{"formula": "monoclinic hafnia", "sg": "P21/c", "case": "scandium substituting for hafnium (Sc_{Hf}), charge +1, spin 1, about C1 symmetry, nucleus: Hf with 7 O at 2.04 to 2.24 Å, 2.16 Å from the atom with the most spin", "xc": "DD-PBE0 on HSE06 geometries", "remark": "a lower, rearranged state exists", "net spin within the atom's Voronoi cell [electrons]": -0.011}
{"formula": "4H-silicon carbide", "case": "magnesium-oxygen pair (Mg_{Si}–O_{C}), 4H polytype, charge +1, spin 1/2, on the hexagonal site of C and the quasi-cubic site of Si, about C1 symmetry, nucleus: C with 4 Si at 1.88 to 1.90 Å, 2.89 Å from the atom with the most spin, the lower in isotropic coupling's size of 2 such", "xc": "r2SCAN on HSE06 geometries", "net spin within the atom's Voronoi cell [electrons]": 0.059}